Computed values

We ran r²SCAN on tetragonal Pt2 Sc1 Zn1 (I4/mmm) and found that its ΔE_f is -1.05 eV atom⁻¹. We ran r²SCAN on Ni3Ga2Al (P6/mmm) and found that its ΔE_f is -0.43 eV atom⁻¹.